| Formula | Space group | Method | Hyperbolic spectral bandwidth Δ(ħω) [eV] | Absorptive part ε2 of the interband dielectric function averaged from 800 to 2500 nm |
|---|---|---|---|---|
| tetragonal La₂Ga₃Al₅ | P4̄m2, no. 115 | r2SCAN | 0.00 | 45 |
| orthorhombic Mg₂CuZn₂ | Pmmn, no. 59 | r2SCAN | 0.00 | 46 |
| ScZrCu | I4mm | r2SCAN | 0.00 | 40 |
| rhombohedral Mg₄NiAu₂ | R3̄m, no. 166 | r2SCAN | 0.00 | 40 |
| tetragonal SrAuIn₅ | P4/mmm, no. 123 | r2SCAN | 0.00 | 50 |
| rhombohedral Y₈C₃Se₄S | R3̄m, no. 166 | r2SCAN | 0.06 | 2.7 |
| monoclinic Au₂GaBi | C2/m, no. 12 | r2SCAN | 0.00 | 51 |
| orthorhombic Pt₂Te | Cmcm, no. 63 | r2SCAN+rVV10 | 0.00 | 46 |
| orthorhombic Ca₃Pd₂Ag | Cmmm, no. 65 | r2SCAN | 0.00 | 33 |
| orthorhombic Pt₅Zn₂Si | Pbam, no. 55 | r2SCAN | 0.00 | 51 |
| orthorhombic Ca₂Pt₄Ga₃ | Cmce, no. 64 | r2SCAN | 0.00 | 49 |
| monoclinic YMg₃Ru | P2₁/m, no. 11 | r2SCAN | 0.00 | 48 |
| orthorhombic MgZn₂Al | Cmcm, no. 63 | r2SCAN | 0.00 | 57 |
| Sr3Ni6As2P4 | Immm | r2SCAN | 0.00 | 25 |
| hexagonal IrZn₃ | P6₃/mmc, no. 194 | r2SCAN | 0.00 | 38 |
| NbPd2Zn3 | P4/mmm | r2SCAN | 0.00 | 40 |
| tetragonal ZrTi₂Fe | P4/mmm, no. 123 | r2SCAN | 0.00 | 41 |
| Zr6PdPt | I4/mmm | r2SCAN | 0.00 | 54 |
| monoclinic Mg₈NiIr₂ | C2/m, no. 12 | r2SCAN | 0.00 | 37 |
| tetragonal K₈CaSe₆ | I4̄2m, no. 121 | r2SCAN+rVV10 | 1.69 | 0.27 |
| monoclinic PdCu₂Ga₈ | C2/m, no. 12 | r2SCAN | 0.00 | 83 |
| tetragonal La₃CuZn₂ | P4/mmm, no. 123 | r2SCAN | 0.00 | 29 |
| orthorhombic Mg₂Zn₄Ga₅ | Immm, no. 71 | r2SCAN | 0.00 | 93 |
| tetragonal Ca₂Ni₄AlSn₃ | P4̄m2, no. 115 | r2SCAN | 0.00 | 30 |